First-principles data

crystal & space group & case & functional & remark & result \\
\hline
an adlayer of CH on Ir(100) & - & 1.19 nm² cell & r2SCAN+rVV10//rev-vdW-DF2 & - & mean formation energy per adsorbate (10.1 per nm², against CH4(g) and H2(g)) 0.74 eV; mean formation energy per adsorbate (11.8 per nm², against CH4(g) and H2(g)) 0.93 eV; mean formation energy per adsorbate (13.4 per nm², against CH4(g) and H2(g)) 1.09 eV \\
bond cleavage in CH₃CH₂OH* yielding CH₂CH₂OH* and H* on the (110) facet of Mo after preadsorption of 2.3 C5H4Et per nm² & - & 1.75 nm² cell & rev-vdW-DF2 & this method missed its lab check on clean surfaces' barriers; it binds differently on the clean surface; the clean surface's cell may differ in width & energy of the transition state less that on the clean surface, both relative to the gas 0.63 eV \\
substitutional Nb atom in the top layer of Cu(100) & - & - & RPBE on rescaled rev-vdW-DF2 geometries & the same calculation in rev-vdW-DF2 missed its lab check on pure metals & substitution energy (Nb taken from solid Nb, Cu returned to solid Cu) 1.87 eV; segregation energy (from the like site 5.4 Å deep, negative if this site is favored) 0.80 eV \\
O absorbed interstitially just beneath the RhAl(110) surface with Al/Rh termination & - & 1.3 O atoms/nm², most stable site up to 2.15 Å deep & rev-vdW-DF2 & this method missed its lab check on pure metals & absorption energy (O taken from gaseous H2O minus H2, negative if exothermic) 2.64 eV; energy relative to O on the surface 3.26 eV \\
rutile GeO2 & P42/mnm & In on Ge's site, charge -1 & HSE06 (partly with r2SCAN force constants) + T-matrix & not checked against measurements; the defect's scattering is probably a little low; a charged defect's resonance can depend on the cell's size & lowest resonant phonon-scattering frequency (sharp or broad, from the scattering phase shifts) 3.4 THz \\
YCl₃ + HCOOH → Y(HCOO)Cl₂ + HCl (gas-phase protonolysis) & - & - & CCSD(T)//ωB97X-D3(BJ) & the same calculation in ωB97M-V missed its lab check on transition metals' reaction enthalpies & reaction enthalpy at 298 K -58.3 kJ/mol \\
reconstructed amorphous Al₂O₃ with F & - & one impact of a neutral 25 eV Ar atom, incident along the normal, aimed at a point 0.1 Å from the middle of the widest gap between the top atoms, on a line that passes 0.39 Å from Al 1.4 Å below the top and 1.55 Å from O 0.9 Å below the top, slab at 0 K, depths below the host's highest atom, negative above it & r2SCAN molecular dynamics & one trajectory, not a mean; a learned potential made the glass & distance from the projectile to its nearest atom (at 55.5 fs) 2.57 Å; distance from the projectile to its nearest atom (at 76.1 fs) 2.98 Å; distance from the projectile to its nearest atom (at 118.1 fs) 3.41 Å; distance from the projectile to its nearest atom (at 138.3 fs) 3.55 Å; distance from the projectile to its nearest atom (at 158 fs) 3.40 Å; distance from the projectile to its nearest atom (at 199.7 fs) 3.68 Å \\
Ge-I & - & Y substitutional, at the measured lattice, charge 0, spin 1/2, about C3v symmetry, nucleus: Ge with 4 Ge at 2.43 to 2.61 Å and 1 Y at 2.92 Å, 5.68 Å from the atom with the most spin, mean of 3 alike & DD-PBE0 on HSE06 geometries & this charge is never the stable one; probably depends on the cell's size; sensitive to the k-mesh & net spin on the atom (in its Voronoi cell) 0.030 electrons \\
Si₂H₆* → SiH₃SiH₂* + H* elementary reaction on Si-terminated IrSi ((011) facet, axes b < a < c) with an F precoverage of 5.1 per nm² & - & 1.57 nm² cell & r2SCAN+rVV10//rev-vdW-DF2 & the same calculation in rev-vdW-DF2 missed its lab check on clean surfaces' barriers; a bond is so stretched that an adsorbate may be little more than its pieces & reverse activation barrier from the separately adsorbed products 2.39 eV \\
Si3Ge (P-4m2) with Te on 1.04% of the Si sites (3.8×10²⁰ cm⁻³) & - & ordered alloy, periodic array of neutral dopants, site beside 2 Si and 2 Ge, at the undoped r2SCAN lattice, site symmetry mm2, no spin-orbit coupling & TASK on r2SCAN geometries & not checked against measurements; another form is close in energy, and other methods may prefer it & shift of the valence band edge on doping (aligned at the host's cores) -0.047 eV; spectral weight kept by the valence band edge 98 %; share of the valence band edge on Te 1.1 %; shift of the conduction band edge on doping (aligned at the host's cores) -0.079 eV; spectral weight kept by the conduction band edge 98 %; share of the conduction band edge on Te 2.8 % \\
an O vacancy near the interface of HfO2/SiO2 on Si(110) & - & 0.4 Å into the amorphous SiO2 from interface 3, the second interface of SiO2 with HfO2, total charge 0, reaction: Si-Si + H2 → Si-H + H-Si & HISS & one path at one site in one model; the reactants have a lower arrangement; not checked against measurements & energy of the initial state relative to the neutral site alone and H2 in the gas 0.34 eV \\
amorphous In-Zn oxide (In:Zn = 2:1) & - & In atom (bonded to 4 O; 3.47 Å from the defect) at interstitial H (charge -1; as H on metal; nearest metals In at 1.8 Å, In at 1.8 Å, In at 3.2 Å, In at 3.5 Å and In at 3.6 Å) & DFT-r2SCAN & not checked against measurements; a learned potential made the glass; usually not the lowest form at this charge; includes a lasting rearrangement of the glass; without the cell's charged background, about 0.2 eV higher per unit of positive charge; with the core hole its sign may differ & initial-state In 1s binding-energy shift (relative to its element's mean in the defect-free film) -0.01 eV; initial-state In 1s binding-energy shift (relative to the same atom without the defect) -0.17 eV \\
loss of one O atom from adsorbed CH₂C(O)CHC to the surface, forming CH₂CCHC* and O*, on Al-terminated Ni₂Al₃(101̄1) & - & - & harmonic transition-state theory on rev-vdW-DF2 & this method missed its lab check on barriers & log10 of the forward rate constant in s⁻¹ (200 °C) 0.0; log10 of the forward rate constant in s⁻¹ (300 °C) 2.4; log10 of the forward rate constant in s⁻¹ (400 °C) 4.1; log10 of the backward rate constant in s⁻¹ (300 °C, per site at unit coverages) -3.6 \\
activated complex through which N₂H₄ oxidatively adds to RuCl₄ in the gas phase to yield Ru(NH₂)₂Cl₄ & - & triplet path, step 2 of 2 & ωB97X-D3(BJ) & spin-contaminated & N-N distance (bond that the reaction breaks) 2.16 Å; N-N Mayer bond order (bond that the reaction breaks) 0.28; Ru-N distance (shorter bond that the reaction forms) 1.91 Å; Ru-N Mayer bond order (shorter bond that the reaction forms) 0.96; Ru-N distance (longer bond that the reaction forms) 2.08 Å; Ru-N Mayer bond order (longer bond that the reaction forms) 0.57 \\
Sn on Ga's site with added H near the interface of amorphous Al2O3 on β-Ga2O3(-201) & - & 0.5 Å into the β-Ga2O3 from interface 1 & DFT-r2SCAN & one site in one model; shallow levels aren't counted; includes a wider rearrangement of the stack & stable charge with the Fermi level at the VBM of β-Ga2O3 2 e; stable charge with the Fermi level at the CBM of β-Ga2O3 0.00 e \\
InAlP2 (P-4m2) with O on 6.25% of the P sites (1.4×10²¹ cm⁻³) & - & ordered alloy, periodic array of neutral dopants, at the undoped r2SCAN lattice, no spin-orbit coupling & TASK on r2SCAN geometries & not checked against measurements & magnetic moment per dopant 1 μB; magnetic moment on O 0.06 μB; magnetic moment on O's neighbors 0.19 μB \\
amorphous gallium zinc oxide with an atomic Ga:Zn ratio of 1:2 & - & O atom (neighbours Ga at 1.85 Å (which has 4 O), Ga at 1.91 Å (3 O), Zn at 1.94 Å (4 O); 3.21 Å from the defect) at an O vacancy (charge 0; the missing O was bonded to 3 Ga; nearest metals Ga at 1.4 Å, Ga at 1.7 Å, Ga at 2.4 Å, Zn at 3.4 Å and Zn at 3.7 Å) & DFT-r2SCAN & such values missed their lab check; a learned potential made the glass; includes a lasting rearrangement of the glass & quadrupole coupling C_Q of ¹⁷O 5.72 MHz; field-gradient asymmetry η 0.62 \\
aqueous conversion of [Ce(C4H5NO4)(H2O)6]⁺ (tricapped trigonal prismatic, doublet, ligand bound by 1 amine N and 2 carboxyl O) to [Ce(C4H6NO4)(OH)(H2O)5]⁺ (square antiprismatic, doublet, ligand bound by 2 carboxyl O, protonated at amine N) & - & balanced by liquid water; ligand, in any protonation state: iminodiacetate & LC-ωPBE-D3(BJ)/SMD//B3LYP-D4 with no outer waters & not checked against measurements; a structure keeps a stray imaginary mode & standard Gibbs energy change at 25 °C 32.5 kJ/mol \\
gas-phase reaction Ru(cyclo[CHCHCHCHN])(EtCp) + Si(OH)3(Si(OH)3) → Ru(Si(OH)3)(EtCp) + Si(OH)3(cyclo[NCHCHCHCH]) & - & second reactant: a molecular model of an oxygen vacancy, which is an Si-Si bond; surface modeled: silica & transition-state theory with Eckart tunneling on ωB97M-V//ωB97X-D3(BJ) & not checked against measurements; in ωB97M-V at 300 °C it's limited by the products' separation, so only an upper bound; the new group bends back onto the metal, which a surface may not allow; another of the model's groups binds in the highest saddle, which may lie too low & log10 of the reaction probability per collision (100 °C, high-pressure limit) -18.1; log10 of the reaction probability per collision (200 °C, high-pressure limit) -14.2; log10 of the reaction probability per collision (300 °C, high-pressure limit) -11.6; log10 of the reaction probability per collision (400 °C, high-pressure limit) -10.4 \\
bare (0001) β-Si₃N₄ & - & N atom (bonded to 2 H and N, and to Si of the surface; donating 2 H bonds to N) of intact adsorbed N2H4, coverage 0.67 per nm² & PBEsol ΔSCF on r2SCAN+rVV10 geometries & not checked against measurements; the surface is metastable, as it has a lower form & core-level N 1s binding-energy shift (relative to N bonded to 2 H and N in gaseous N2H4) 0.84 eV \\
otherwise clean GaAs(001) with the β2(2×4) reconstruction & - & reaction PH2* + H* → PH* + H2(g) (elimination from an adsorbed fragment; the group's H leaves with the other site's H) at a threefold atom at the trench's edge and the dimer atom that it bears (Ga-PH2 and As-H), 2.55 nm² cell & transition-state theory on rev-vdW-DF2//r2SCAN+rVV10 & not checked against measurements & log10 of the rate constant of crossing the barrier in s⁻¹ (400 °C) -0.7; log10 of the rate constant of crossing the barrier in s⁻¹ (550 °C) 1.7; log10 of the rate constant of crossing the barrier in s⁻¹ (700 °C) 3.5 \\
clean GaN(101̄0) surface after uptake of 18.3 H atoms/nm² & - & reaction 1/2 H2(g) → H(surface), 0.99 nm² cell & HSE06//r2SCAN+rVV10 & not checked against measurements; a rebuilt layer, which a real surface needn't reach & mean reaction energy (from zero up to this coverage) -0.57 eV; mean reaction energy (from 12.2 per nm² up to this coverage) 0.17 eV \\
stibnite Sb2S3 & Pnma & Si on Sb's site, on the 4c site with 5 S neighbours at a mean 2.70 Å & DFT-HSE06 & not checked against measurements & highest stable charge 1 e; lowest stable charge -1 e \\
gaseous GaF(OH)2 & - & name: fluorodihydroxogallium & binary-encounter-Bethe (BEB) theory on G0W0 levels//ωB97X-D3(BJ) & not checked against measurements & total electron-impact ionization cross section at 200 eV 7.11 Å²; total electron-impact ionization cross section at 500 eV 4.75 Å²; total electron-impact ionization cross section at 1000 eV 3.07 Å² \\